Calculations on Ge on Si's site next to interstitial Li in diamond cubic Si (Fd-3m) (charge +1, atom: Li with 1 Ge at 2.44 Å and 9 Si at 2.45 to 2.76 Å, part of the defect) with r²SCAN ΔSCF (remark: such values missed their lab check, which had only other elements; one k-point can split like atoms by about 0.3 eV) yield a Li 1s core-level binding energy shift relative to interstitial Li in charge state +1 of 0.04 eV, an initial-state Li 1s binding-energy shift with respect to the Li interstitial with charge +1 of 0.01 eV and a final-state component of the Li 1s CLS (vs. Li_i with q = +1) of 0.03 eV.